Computed values

P on Al's site in α-Al2O3 [R-3c] (charge -1, spin 1/2, about C3 symmetry, nucleus: Al with 6 O at 1.84 to 1.98 Å, 3.19 Å from the atom with the most spin, mean of 3 alike) was studied in HSE06 (remark: the isotropic part lacks core polarization), where its ²⁷Al isotropic hyperfine coupling constant equals 1.24 MHz and its axial hyperfine coupling constant b of ²⁷Al with A∥ = a + 2b equals 0.66 MHz.